Simulation summary

Task: estimate the r2SCAN meta-GGA result for the (010) surface of BaAgBiTe3 (space group P21/m) (9.0 Å film).
Answer: electron affinity 3.51 eV

Q: What does HSE06 hybrid DFT give for a (100)-oriented surface of KAuO2 (space group Cmcm) (slab thickness = 10.8 Å)?
A: The electron affinity is 2.08 eV.

Q: What does LAK give for a (110)-oriented surface of K2Se5 (space group C2/m) (slab thickness = 12.3 Å)?
A: The electron affinity is 1.96 eV.

Q: What does HSE06 hybrid DFT give for a (100)-oriented surface of Zn3Sb2 (space group P-1) (slab thickness = 4.2 Å)?
A: The electron affinity is 3.29 eV.

Task: estimate the DFT (PBEsol) result for a (010)-oriented surface of Ag2GeS2Te (space group Imm2) (slab thickness = 17.8 Å).
Answer: electron affinity 4.81 eV

Task: estimate the DFT-LDA result for a (001)-oriented surface of NaHF2 (space group Pnnm) (slab thickness = 6.9 Å).
Answer: electron affinity 2.05 eV

Task: estimate the HSE06 hybrid DFT result for a (010)-oriented surface of RbInP (space group C2/m) (slab thickness = 10.4 Å).
Answer: electron affinity 1.98 eV

Q: What does HSE06 hybrid DFT give for a (010)-oriented surface of K2Cd3SnP4 (space group Cm) (slab thickness = 4.3 Å)?
A: The electron affinity is 2.17 eV.

Q: What does HISS+SOC give for a (110)-oriented surface of BiF3 (space group Cmcm) (slab thickness = 13.7 Å)?
A: The electron affinity is 2.89 eV.

Task: estimate the HLE16 result for the (11-20) surface of InAl4P4As (space group R3m) (5.9 Å film).
Answer: electron affinity 5.49 eV

Q: What does HSE06 hybrid DFT give for a (100)-oriented surface of LiSbS (space group P21/m) (slab thickness = 8.8 Å)?
A: The electron affinity is 3.85 eV.

Task: estimate the vdW-DF result for a (001) slab of In2HfO5 (approximately 11 Å thick, indexed in the ordered unit cell, with Ga on the outermost In sites).
Answer: electron affinity 4.68 eV

Q: What does vdW-DF3-opt1 give for a (0001)-oriented surface of delta-phase Y4Zr3O12 (slab thickness = 8.8 Å)?
A: The electron affinity is 2.36 eV.

Q: What does DFT (PBEsol) give for the (010) surface of In3GaPSb3 (space group Cm) (11.1 Å film)?
A: The electron affinity is 4.05 eV.

Q: What does DFT (PBEsol) give for a (100)-oriented surface of Pb2SeTe (space group Pmn21) (slab thickness = 4.5 Å)?
A: The electron affinity is 3.53 eV.

Task: estimate the r2SCAN+rVV10 result for a (111)-oriented surface of Cs2MnBr6 (space group Fm-3m) (slab thickness = 12.2 Å).
Answer: electron affinity 5.43 eV

Task: estimate the r2SCAN+rVV10 result for a (001)-oriented surface of BiNbO4 (space group I41/a) (slab thickness = 8.4 Å).
Answer: electron affinity 4.17 eV

Task: estimate the DFT (PBEsol) result for a (010)-oriented surface of durangite (NaAlAsO4F) (slab thickness = 8.5 Å).
Answer: electron affinity 4.06 eV

Task: estimate the rev-vdW-DF2 result for a two-dimensional crystal of LiSnBr3 (space group Cmc21) (1 monolayer).
Answer: electron affinity 3.91 eV

Task: estimate the HSE06 hybrid DFT result for the (110) surface of half-Heusler TiIrAs (space group F-43m) (4.2 Å film).
Answer: electron affinity 3.74 eV

Q: What does DFT (PBEsol) give for a (010)-oriented surface of Cd3ZnS3Te (space group Cm) (slab thickness = 10.3 Å)?
A: The electron affinity is 4.11 eV.

Q: What does r2SCAN+D3(BJ) give for a two-dimensional crystal of AsP (space group C2/m) (2-layer slab)?
A: The electron affinity is 4.21 eV.

Q: What does HSE06 hybrid DFT give for the (001) surface of SrCrO4 (space group I41/a) (9.2 Å film)?
A: The electron affinity is 4.09 eV.

Q: What does DFT (PBEsol) give for a (11-20)-oriented surface of ErTlSe2 (space group R-3m) (slab thickness = 4.1 Å) (remark: doubtful: the smearing may have much effect on the result)?
A: The electron affinity is 5.21 eV.